Simulation summary

CH$_2$NH$_2$(ads) → CHNH$_2$(ads) + H(ads) on the Ru(10-15) surface
functional: rev-vdW-DF2
d(C–H) at the transition state for the bond being cleaved: 1.59 Å
magnitude of the TS imaginary frequency with the slab atoms held fixed: 856 cm^-1
net Bader charge of the adsorbate at the transition state: -0.16 e
ZPE(TS) − ZPE(reactant state): -0.15 eV